With LDA, we obtain for AgCu2In4 in Fmm2, no. 42 a density of states within about 0.4 eV of the Fermi energy of 0.380 states/eV per atom. With GGA-PBEsol, we obtain for Ni15Sn4Sb in P4/mmm, no. 123 a bulk modulus B0 of 192 GPa. With MS2, we obtain for Fr2ThI6 in P-3m1, no. 164 (remark: doubtful) a direction-averaged hole mass mh (harmonic mean) of 1.306 m0. With r²SCAN, we obtain for TaPd6Bi in P4/mmm an a-axis lattice constant of 4.003 angstrom and a unit-cell parameter c of 8.150 angstrom. With HSE06, we obtain for a La_{Sc} center in K2ScRuO6 in Fm-3m, no. 225 (sublattice concentration 1/4) (remark: doubtful: it includes the strain energy of another functional's geometry) a substitution energy E_sub of 1.84 eV. Calculations on a Hf2TaC2N(11-20) slab in P3m1, no. 156 (4.8 Å thick) with HSE06 (remark: doubtful: it includes the strain energy of another functional's geometry) yield a surface energy per unit area of 3.59 J m⁻². Calculations on a Ni_{Si} center (next to 3 Hf and 6 Pt) in Hf3Pt4Si4 in C2/m, no. 12 (sublattice concentration 1/12) with r²SCAN yield a density of states within about 0.4 eV of the Fermi energy of 0.374 states/eV per atom. Calculations on a Sb_{In} center in CuAu-ordered CuInS2 (sublattice concentration 1/8) with GGA-PBEsol yield a substitution energy E_sub of 1.78 eV. Calculations on a Ni_{Fe}^× center (next to 4 B, 8 Co, 2 Fe and 1 Ni) in Fe3Co4NiB4 in Cmm2, no. 35 (36-atom supercell) with r²SCAN yield an average outward relaxation of the first-neighbor shell around the defect of -0.006 angstrom and a maximum atomic displacement in the host lattice of 0.042 angstrom. With GGA-PBEsol, we obtain for an ordered Ga0.2Al0.8P0.2As0.8(100) slab in Imm2, no. 44 (6.0 Å thick) a surface energy per unit area of 0.87 J m⁻². With GGA-PBEsol, we obtain for a V_{Br}^× center (site 2 of 2) in Rb4AuBr3 in Cmmm, no. 65 (32-atom cell, μi = μi(pure element)) a formation energy of 3.95 eV. With r2SCAN+SOC, we obtain for a SrZn2F6(010) slab in C2/m, no. 12 (8.0 Å thick) an electron affinity (EA) of 2.46 eV. Calculations on an In_{Si} center (4-fold site) in Ca2MgPt4Si3 in P-4m2, no. 115 (sublattice concentration 1/12) with SG4 yield a density of states within about 0.4 eV of the Fermi energy of 0.487 states/eV per atom. Calculations on the (10-10) surface of Nb2GaN in P63/mmc (10.8 Å film) with r²SCAN yield a WF of 4.08 eV. Calculations on the (100) surface of Ti4FeNi in Cmmm (8.4 Å film) with GGA-PBEsol yield a surface energy per unit area of 2.10 J m⁻². Calculations on an Al_{Sn} center (next to 6 S) in ordered SnS1.2Se0.8 in Cm, no. 8 (sublattice concentration 1/10) with r2SCAN+D3(BJ)-ATM+SOC (remark: doubtful: it includes the strain energy of another functional's geometry) yield a substitution energy E_sub of -0.51 eV. Calculations on the (100) surface of RhNiCu2 in I-4m2 (7.3 Å film) with LDA yield a net magnetic moment μ of 0.16 μB per atom. With r²SCAN, we obtain for Sc2ZrCo3 in P4/mmm, no. 123 an isotropic aggregate VS of 3.294 km/s and a Debye temperature ΘD from the average sound velocity of 433.1 K. Calculations on an YHfCoAs2(11-20) slab in P63mc, no. 186 (8.0 Å thick) with GGA-PBEsol yield a surface energy per unit area of 1.83 J m⁻². With vdW-DF2, we obtain for a P_{As} center in Tl2CuAsO4 in P21, no. 4 (sublattice concentration 1/4) (remark: doubtful: it includes the strain energy of another functional's geometry) a substitution energy E_sub of -3.90 eV. With r2SCAN+rVV10, we obtain for a sheet of MgSnSi2O6 in R3, no. 146 (1-layer slab) a calculated band gap of 4.13 eV. With mBEEF, we obtain for a Nb_{V} center in CaVB4 in P6/mmm, no. 191 (sublattice concentration 1/4) a density of states within about 0.4 eV of the Fermi energy of 0.314 states/eV per atom. Calculations on an As_{Sb} center (next to 3 Ga and 1 In) in ordered In0.25Ga0.75P0.25Sb0.75 in Amm2, no. 38 (sublattice concentration 1/12) with HISS yield a calculated largest energy gap near the Fermi level of 0.991 eV and a calculated HOMO-LUMO energy gap ΔEHL of 0.991 eV. With r²SCAN, we obtain for a Rh2Au3Zn4(10-10) slab in P-3m1, no. 164 (11.1 Å thick) a mean nearest-neighbour distance of 2.556 angstrom, a geometric slab thickness excluding atomic radii of 9.977 angstrom and a closest atom–atom distance of 2.452 angstrom.